Computed values

Compound & Space group & Case & Method & Remark & Ionisation energy [eV] & measured \\
\hline
CdHg$_{3}$Te$_{4}$ (11$\bar{2}$0) surface & R3m & 4.6 Å thick layer & HSE06 hybrid DFT & - & 5.53 & - \\
Al$_{2}$CaTe$_{4}$ (100) surface & I422 & 12.0 Å thick layer & mTASK & - & 6.00 & - \\
Al$_{5}$AsPSb$_{3}$ (100) surface & Imm2 & 8.4 Å thick layer & r2SCAN meta-GGA & - & 5.05 & - \\
La2WN4 & Fddd & (001) surface, 16.4 Å film & r2SCAN+SOC & - & 5.11 & - \\
CrI$_{6}$TlV (11$\bar{2}$0) surface & P312 & 14.2 Å thick layer & HISS & - & 6.40 & - \\
CSe$_{3}$Ta$_{3}$ & R$\bar{3}$ & nanosheet, 1 layer thick & HSE06+D3(BJ) & - & 4.91 & - \\
CoC$_{4}$N$_{2}$H$_{4}$Cl$_{2}$ & Cmmm & nanosheet, 3-layer stack & r2SCAN+rVV10 & doubtful: the cells may be in different spin or electronic states, so their differences needn't come from the stated change & 5.30 & - \\
orthorhombic bismuth trifluoride (100) surface & - & 13.0 Å thick layer & vdW-DF3-opt1 & - & 7.66 & - \\
BaO$_{3}$Pd (100) surface & C2/m & 14.6 Å thick layer & HSE06 hybrid DFT & - & 4.91 & - \\
Mg2Cd3STe4 & Imm2 & (100) surface, 9.0 Å film & DFT (PBEsol) & - & 5.68 & - \\
Lu$_{2}$O$_{5}$Ti (001) surface & Cmcm & 10.3 Å thick layer & HSE03 & - & 5.29 & - \\
INZn$_{2}$ (001) surface & Pnma & 11.8 Å thick layer & r2SCAN+D3(BJ)-ATM & - & 6.29 & - \\
CdCN2 & I-42d & (110) surface, 3.4 Å film & DFT (PBEsol) & - & 5.46 & - \\
ScAgTe2 & R3m & (11-20) surface, 8.4 Å film & DFT (PBEsol) & - & 5.31 & - \\
In$_{2}$O$_{5}$Sn (001) surface & Cmcm & 15.7 Å thick layer & r2SCAN+rVV10 & - & 7.02 & - \\
AgI$_{2}$Tl (100) surface & I4/mcm & 4.1 Å thick layer & HSE06 hybrid DFT & - & 6.19 & - \\
W2MoS4Te2 & Cm & sheet, 1 layer & rev-vdW-DF2 & doubtful & 4.97 & - \\
η-uranium trioxide (100) surface & - & 13.0 Å thick layer & r2SCAN+SOC & - & 6.97 & - \\
Pb2SeTe & R3m & (11-20) surface, 6.5 Å film & r2SCAN meta-GGA & - & 4.77 & - \\
Al$_{4}$As$_{3}$GaN$_{2}$ (11$\bar{2}$0) surface & R3m & 5.5 Å thick layer & DFT (PBEsol) & doubtful: the cells may differ in a second way, such as a distortion that only some of them made, so their differences needn't come from the stated change & 5.13 & - \\
BiSbSe$_{5}$Sn$_{2}$ (010) surface & Cm & 11.7 Å thick layer & TM & - & 4.60 & - \\
ClFeO$_{2}$Sr (010) surface & C2/m & 7.8 Å thick layer & HSE12s & not the ground state & 6.13 & - \\
AlGaSb$_{2}$ (100) surface & Pmn2$_{1}$ & 17.3 Å thick layer & rev-vdW-DF2 & - & 4.79 & - \\
NaIBr3 & P-1 & (100) surface, 11.1 Å film & WC & - & 6.15 & - \\
InS$_{3}$Si & - & nanosheet & PBEsol+D3(BJ) & - & 6.33 & - \\
Cd$_{2}$OS (010) surface & Cm & 9.7 Å thick layer & r2SCAN+D3(BJ) & - & 5.87 & - \\
rutile SnO2 & P42/mnm & (101) surface, 5.3 Å film & HSE06 hybrid DFT & - & 8.41 & SnO2 (P42/mnm): ionisation energy = 8.6 eV \\
AuCs$_{2}$H$_{5}$ (100) surface & I4mm & 12.4 Å thick layer & HSEsol & - & 3.64 & - \\
SrNi2F6 & P-31m & (11-20) surface, 10.4 Å film & WC & - & 5.68 & - \\
Bi$_{2}$MgTe$_{4}$ & R$\bar{3}$m & nanosheet, 1 layer thick & HISS & - & 5.67 & - \\
In2AlAs2Sb & Cm & (010) surface, 8.6 Å film & TASK & - & 5.12 & - \\
IrO$_{4}$Ta (100) surface & C2/m & 17.8 Å thick layer & HSE06 hybrid DFT & - & 7.24 & - \\